Computed values

| formula | functional | remark | result |
|---|---|---|---|
| Pt_Cu in CuAl$_{2}$(001) (θ phase, Al-terminated, site depth 3.5 Å) | rev-vdW-DF2 | this method missed its lab check on pure metals | Pt-for-Cu substitution energy vs. solid platinum and copper -1.82 eV |
| Sn substituting for one Si atom at a depth of 0.5 Å in Si-terminated tetragonal WSi$_{2}$(112) | RPBE on rescaled rev-vdW-DF2 geometries | the same calculation in rev-vdW-DF2 missed its lab check on pure metals | E$_{sub}$ (Sn replacing Si, solid α-Sn and solid Si references) 0.29 eV; segregation energy E$_{seg}$ with respect to the same type of site at a depth of 4.4 Å (negative if this site is favoured) -1.90 eV |